{"formula": "magnesium molybdate", "sg": "C2/c", "xc": "rVV10", "Voigt–Reuss–Hill shear modulus [GPa]": 40.66, "E_VRH [GPa]": 99.21, "Poisson's ratio from the Hill-averaged bulk and shear moduli": 0.220}
{"formula": "RbMgNaTe₂", "sg": "I-4m2", "xc": "AM05", "Voigt–Reuss–Hill shear modulus [GPa]": 6.02, "E_VRH [GPa]": 15.88, "elastic constant C11 [GPa]": 34.29, "elastic constant C12 [GPa]": 7.47, "elastic constant C13 [GPa]": 6.54}
{"formula": "Mg₂HfAl", "sg": "P4/mmm", "xc": "MACE-MPA-0 (machine-learned potential)", "Voigt–Reuss–Hill shear modulus [GPa]": 48.73, "E_VRH [GPa]": 117.7, "elastic constant C11 [GPa]": 105.5, "elastic constant C12 [GPa]": 55.47, "elastic constant C13 [GPa]": 44.42, "elastic constant C33 [GPa]": 105.4}
{"formula": "Y₃PdAg₂", "sg": "P4/mmm", "xc": "MACE-MPA-0 (machine-learned potential)", "Voigt–Reuss–Hill shear modulus [GPa]": 29.72, "E_VRH [GPa]": 77.77, "elastic constant C11 [GPa]": 104.5, "elastic constant C12 [GPa]": 48.79, "elastic constant C13 [GPa]": 49.38, "elastic constant C33 [GPa]": 104.2}
{"formula": "MnCo₅P", "sg": "P4/mmm", "xc": "MACE-MPA-0 (machine-learned potential)", "Voigt–Reuss–Hill shear modulus [GPa]": 95.87, "E_VRH [GPa]": 242.9, "elastic constant C11 [GPa]": 265.4, "elastic constant C12 [GPa]": 116.2, "elastic constant C13 [GPa]": 132.0, "elastic constant C33 [GPa]": 271.2}
{"formula": "CdZn₅S₄Te₂", "sg": "R3", "xc": "Stillinger-Weber (force field)", "Voigt–Reuss–Hill shear modulus [GPa]": 35.83, "E_VRH [GPa]": 94.11, "elastic constant C11 [GPa]": 144.1, "elastic constant C12 [GPa]": 69.00, "elastic constant C13 [GPa]": 51.71, "elastic constant C33 [GPa]": 127.7}
{"formula": "BaCa₃Se₄", "sg": "Cmmm", "case": "constrained to the BaCa₃S₄ lattice", "xc": "MACE-MPA-0 (machine-learned potential)", "Voigt–Reuss–Hill shear modulus [GPa]": 35.90, "E_VRH [GPa]": 92.41, "Poisson's ratio from the Hill-averaged bulk and shear moduli": 0.287, "longitudinal sound velocity v_l (polycrystalline) [km s⁻¹]": 5.129, "aggregate shear-wave velocity V_S [km s⁻¹]": 2.803, "elastic-constant Debye temperature T_D [K]": 313.9}
{"formula": "Co2Pt2Ni3", "sg": "Cm", "xc": "EAM (force field)", "Voigt–Reuss–Hill shear modulus [GPa]": 59.55, "E_VRH [GPa]": 162.7, "Poisson's ratio from the Hill-averaged bulk and shear moduli": 0.366, "longitudinal sound velocity v_l (polycrystalline) [km s⁻¹]": 4.517, "aggregate shear-wave velocity V_S [km s⁻¹]": 2.078, "elastic-constant Debye temperature T_D [K]": 306.5}